r²SCAN+rVV10 predicts that the reaction Si-CH3 + HBr → Si-Br + CH4 of one molecule with one Si-CH3 bond in p-OSG (SiCOH) with 2 CH3 per 3 Si (cell composition Si<sub>27</sub>C<sub>18</sub>O<sub>45</sub>H<sub>54</sub>) (cleavage product of one typical scissile bond (1.84 Å), from attack at Si bearing 3 O and 1 C, leaving-group C attached to 3 H and 1 Si at 110°, 111° and 112° to the original bond) (remark: the glass is a bond-switching model) has a distance from the attacked Si to the molecule's Br of 2.21 Å.